First-principles data

MnCo₃Ga₂ (#65), (0 1 0) slab, 17.8 Å thick film
functional: r²SCAN
magnetic moment: 1.0 μB/atom

Hf2MnRh, (110) film, about 9 Å thick, with Fe for the outermost Mn
functional: r²SCAN
magnetic moment: 0.2 μB/atom

CaMnIrGe₂ (#119), (1 0 0) slab, 6.0 Å thick film
functional: rVV10
magnetic moment: 0.6 μB/atom

Ti₂PtAl₃ (#194)
functional: HSE06
magnetic moment: 0.5 μB/atom

Ti₄H₇F (#215)
functional: PBEsol
magnetic moment: 0.1 μB/atom

CsMnBiCl₆ (#149), (112̄0) slab, 6.8 Å thick film
functional: r2SCAN+rVV10
magnetic moment: 0.6 μB/atom

CoCu₈ (#139), (1 0 0) slab, 11.3 Å thick film
functional: PBEsol
magnetic moment: 0.1 μB/atom

NdRh₂B₂C (#139)
functional: rMS-RPBEl
magnetic moment: 0.5 μB/atom